{"compound": "TiSbS3", "space_group": "Pnma", "method": "r²SCAN+U+rVV10 and HSE06", "strongest infrared line [cm-1]": 258, "strongest infrared line's intensity [km/mol]": 419, "total infrared intensity [km/mol]": 2361, "highest polar longitudinal frequency [cm-1]": 387}
{"compound": "CoCs2Cl4", "space_group": "Pnma", "method": "r²SCAN+U+rVV10", "vibrational free energy (50 K) [meV/atom]": 21, "vibrational free energy (100 K) [meV/atom]": 12, "vibrational free energy (200 K) [meV/atom]": -18, "vibrational free energy (298 K) [meV/atom]": -60, "vibrational free energy (600 K) [meV/atom]": -233, "vibrational free energy (1000 K) [meV/atom]": -521}
{"compound": "VLiRb2Cl6", "space_group": "C2/m", "method": "r²SCAN+U", "volume [Å³/atom]": 25}
{"compound": "PtK2H4", "space_group": "P42/mnm", "system": "holes", "method": "HSE06+SOC", "remark": "The holes are so heavy that they may hop rather than move in bands, which the calculation assumes", "Seebeck coefficient at 900 K (doping 1e+18 per cm³) [μV/K]": 855, "Seebeck coefficient at 900 K (doping 1e+19 per cm³) [μV/K]": 657, "Seebeck coefficient at 900 K (doping 1e+20 per cm³) [μV/K]": 458, "Seebeck coefficient at 900 K (doping 1e+21 per cm³) [μV/K]": 256}
{"compound": "half-Heusler RhHfSb", "system": "absolute temperature 600 K", "method": "r2SCAN", "median free path (heat carriers) [nm]": 25, "median speed (heat carriers) [km/s]": 2.4, "median lifetime (heat carriers) [ps]": 9.3}
{"compound": "Cd2Si2AsP3", "space_group": "C2", "method": "r2SCAN", "remark": "signs depend on the cell's orientation", "piezoelectric stress coefficient (e34) [C/m²]": 0.08, "piezoelectric stress coefficient (e36) [C/m²]": 0.13}
{"compound": "luzonite-type Ga3InAs4", "method": "r²SCAN+rVV10", "highest mode slope [cm-1/GPa]": 4.9, "highest mode Gruneisen parameter": 1.35, "least Gruneisen parameter of modes from 50 cm-1": -1.5, "bulk modulus [GPa]": 70}
{"compound": "α-Hf2O9P2", "system": "holes", "method": "r²SCAN+SOC", "Seebeck coefficient at 600 K (doping 1e+18 per cm³) [μV/K]": 781, "Seebeck coefficient at 600 K (doping 1e+19 per cm³) [μV/K]": 582, "Seebeck coefficient at 600 K (doping 1e+20 per cm³) [μV/K]": 384, "Seebeck coefficient at 600 K (doping 1e+21 per cm³) [μV/K]": 189}
{"compound": "Nb3KO8", "space_group": "Cmcm", "method": "r2SCAN", "strongest infrared line [cm-1]": 507, "strongest infrared line's intensity [km/mol]": 4645, "total infrared intensity [km/mol]": 15788, "highest polar longitudinal frequency [cm-1]": 1000}
{"compound": "Ta4Sr5O15", "space_group": "P-3c1", "method": "HSE06", "electronic permittivity": 3.99, "refractive index": 2.00, "birefringence": 0.105, "reflectance below the gap": 0.111, "electronic polarisability [Å³ per formula unit]": 38.1}
{"compound": "W2InLiO8", "space_group": "C2/c", "method": "r2SCAN", "mean on site force constant (Li) [N/m]": 35, "mean on site force constant (In) [N/m]": 249, "mean on site force constant (W) [N/m]": 771, "mean on site force constant (O) [N/m]": 265}
{"compound": "BaCuSeF", "space_group": "P4/nmm", "method": "r2SCAN", "electron Frohlich coupling": 1.73, "electron polaron binding [meV]": 49, "electron polaron mass [m_e]": 0.61, "mean longitudinal polar phonon [meV]": 27}
{"compound": "AlLa3O6", "space_group": "Cmc21", "system": "mobile electrons", "method": "r²SCAN+SOC", "Seebeck coefficient at 300 K (doping 1e+18 per cm³) [μV/K]": -606, "Seebeck coefficient at 300 K (doping 1e+19 per cm³) [μV/K]": -410, "Seebeck coefficient at 300 K (doping 1e+20 per cm³) [μV/K]": -232, "Seebeck coefficient at 300 K (doping 1e+21 per cm³) [μV/K]": -103}
{"compound": "La2ScRhO6", "space_group": "P21/c", "system": "holes", "method": "HSE06+SOC", "Seebeck coefficient at 600 K (doping 1e+18 per cm³) [μV/K]": 771, "Seebeck coefficient at 600 K (doping 1e+19 per cm³) [μV/K]": 573, "Seebeck coefficient at 600 K (doping 1e+20 per cm³) [μV/K]": 376, "Seebeck coefficient at 600 K (doping 1e+21 per cm³) [μV/K]": 189}
{"compound": "HgAg2SiTe3Se", "space_group": "Cm", "method": "r²SCAN+rVV10 and r²SCAN", "elastic constant (C44) [GPa]": 17.4, "elastic constant (C55) [GPa]": 19.6, "elastic constant (C66) [GPa]": 8.7, "elastic constant (C15) [GPa]": -0.5, "elastic constant (C25) [GPa]": 1.6, "elastic constant (C35) [GPa]": -0.1}
{"compound": "SrNb2O6", "space_group": "P21/c", "system": "electrons", "method": "r²SCAN+SOC", "Seebeck coefficient at 900 K (doping 1e+18 per cm³) [μV/K]": -768, "Seebeck coefficient at 900 K (doping 1e+19 per cm³) [μV/K]": -570, "Seebeck coefficient at 900 K (doping 1e+20 per cm³) [μV/K]": -372, "Seebeck coefficient at 900 K (doping 1e+21 per cm³) [μV/K]": -180}